First-principles data

## orthorhombic Zn2CdMgO4 (space group No. 38), (010)-oriented surface, 4.0 Å thick film
DFT-PBE results
specific surface energy: 2.41 J/m²

## orthorhombic NbTa2C3 (space group No. 71), (001)-oriented surface, 4.7 Å thick film
DFT-PBE results
remark: doubtful: it includes the strain energy of another functional's geometry
specific surface energy: 3.62 J/m²

## B1 RbF, (001)-oriented surface, 8.4 Å thick film
DFT-PBEsol results
specific surface energy: 0.16 J/m²

## α-MoSi2 (space group I4/mmm), (001) surface, 3.9 Å film
DFT-PBEsol results
specific surface energy: 2.58 J/m²

## cubic CdAgLi2 (space group No. 216), (100)-oriented surface, 11.4 Å thick film
rev-vdW-DF2 results
remark: doubtful: it includes the strain energy of another functional's geometry
specific surface energy: 0.84 J/m²

## orthorhombic perovskite RuSrO3, (100)-oriented surface, 5.5 Å thick film
MACE-MPA-0 (machine-learned potential) results
specific surface energy: 1.07 J/m²

## orthorhombic NbTaO5 (space group No. 31), (100)-oriented surface, 5.8 Å thick film
PBE+rVV10L results
remark: doubtful: it includes the strain energy of another functional's geometry
specific surface energy: 0.77 J/m²

## orthorhombic PdPtGeSi (space group No. 31), (100)-oriented surface, 3.6 Å thick film
PET-MAD-S 1.6 (machine-learned potential) results
specific surface energy: 1.05 J/m²

## hexagonal TaN (space group No. 194), (10-10)-oriented surface, 12.5 Å thick film
DFT-PBE results
remark: doubtful: it includes the strain energy of another functional's geometry
specific surface energy: 2.10 J/m²

## tetragonal Cu2AgNi (space group No. 119), (100)-oriented surface, 5.5 Å thick film
EAM (force field) results
specific surface energy: 1.34 J/m²

## cubic Cu2Ni (space group No. 225), (111)-oriented surface, 12.7 Å thick film
DFT-PBE results
specific surface energy: 1.03 J/m²

## tetragonal AuSrSi3 (space group No. 107), (100)-oriented surface, 4.4 Å thick film
r2SCAN+D3(BJ) results
remark: doubtful: it includes the strain energy of another functional's geometry
specific surface energy: 0.98 J/m²

## tetragonal Ca3H2I4 (space group No. 139), (100)-oriented surface, 17.9 Å thick film
MACE-MPA-0+D3(BJ) (machine-learned potential) results
specific surface energy: 0.27 J/m²

## rhombohedral CaCN2 (space group No. 166), (11-20)-oriented surface, 9.3 Å thick film
DFT-PBE results
specific surface energy: 0.62 J/m²

## monoclinic TaAlO4 (space group No. 15), (010)-oriented surface, 5.0 Å thick film
DFT-PBEsol results
specific surface energy: 1.75 J/m²

## rock salt ScSb (space group No. 225), (001)-oriented surface, 11.8 Å thick film
PET-OMat-S (machine-learned potential) results
specific surface energy: 0.51 J/m²

## monoclinic In2Mg (space group No. 12), (010)-oriented surface, 4.3 Å thick film
PET-OMat-S (machine-learned potential) results
specific surface energy: 0.52 J/m²

## layered TiLiO2, (11-20)-oriented surface, 4.3 Å thick film
MACE-MPA-0 (machine-learned potential) results
specific surface energy: 1.42 J/m²

## rhombohedral Pb2CGe (space group No. 160), (11-20)-oriented surface, 4.0 Å thick film
DFT-PBE results
remark: doubtful: it includes the strain energy of another functional's geometry
specific surface energy: 0.39 J/m²

## 2H delafossite CoAgO2, (11-20)-oriented surface, 7.2 Å thick film
DFT-PBE results
specific surface energy: 1.29 J/m²

## α-cristobalite SiO2, (001)-oriented surface, 5.3 Å thick film
DFT-PBEsol results
specific surface energy: 2.32 J/m²
experimental value: SiO2 (phase not stated): mean surface energy = 0.287 J/m² (surface free energy in vacuo)

## tetragonal WGeSi (space group No. 123), (110)-oriented surface, 9.2 Å thick film
DFT-PBEsol results
specific surface energy: 2.19 J/m²

## cubic SnAuLi2 (space group No. 216), (110)-oriented surface, 4.6 Å thick film
DFT-PBEsol results
specific surface energy: 0.73 J/m²

## trigonal ordered MgSe0.25Te0.75 (space group No. 156), (11-20)-oriented surface, 4.5 Å thick film
MACE-MPA-0+D3(BJ) (machine-learned potential) results
specific surface energy: 0.44 J/m²